hybrid DFT (HSE06) predicts that Hf3NbAl2 (P-3m1, trigonal) has a theoretical band-gap energy of 0.00 eV.